We ran DFT-HSE06 on the F_i–H_i center in monoclinic hafnium oxide (P21/c) (M_tot = 1 μ_B at q = -1, M_tot = 0 μ_B at q = -2, metastable state at q = -2) (remark: one charge is never the lowest (negative U); the pair isn't bound at some charges; one charge would lose its carrier to a band; the host also self-traps holes; such values missed their lab check) and found that its emission FWHM at 0 K for hole capture in charge state -2 is 0.47 eV.
We ran LAK on shandite Ni3Pb2S2 (cell and coordinates from the r²SCAN meta-GGA) and found that its G/A (ballistic) across (0001) is 0.197 ×10¹⁵ S/m², its G/A (ballistic) across (10-10) is 0.262 ×10¹⁵ S/m², its G/A (ballistic) across (11-20) is 0.259 ×10¹⁵ S/m² and its G/A (ballistic) across (10-11) is 0.254 ×10¹⁵ S/m².
We ran r2SCAN with half a core hole on an O atom (of a hydroxyl; neighbours In at 2.18 Å (which has 6 O), In at 2.19 Å (6 O), In at 2.27 Å (5 O); H at 0.984 Å; 0.98 Å from the defect) at interstitial H (charge +1; as a hydroxyl; nearest metals In at 2.3 Å, In at 2.5 Å, In at 2.6 Å, Ga at 2.6 Å and In at 3.2 Å) in a-InGaZnO (In:Ga:Zn = 5:1:3) (spectrum broadened by 1 eV, photon energies calibrated using the experimental ZnO peak) (remark: such values missed their lab check; a learned potential made the glass) and found that its O K-edge XANES onset energy at σ = 0.25 Mb is 533.75 eV, its normalized first moment of the O K-edge XAS spectrum over 528–548 eV is 539.95 eV, its E_peak (O K-edge XAS, peak 1 of 2) is 536.0 eV and its hν at the 2nd of 2 O K-edge absorption maxima is 541.4 eV.
When an isolated system of one neutral calcium atom and one neutral iodine atom (lowest state found, classical two-body scattering using the repulsive portion of V(R), COM collision energy) is calculated with scalar-relativistic LDA (remark: not checked against measurements), the MTCS at 100 eV is 5.01 Å², the MTCS at 300 eV is 2.95 Å², the MTCS at 1000 eV is 1.46 Å² and the MTCS at 3000 eV is 0.725 Å².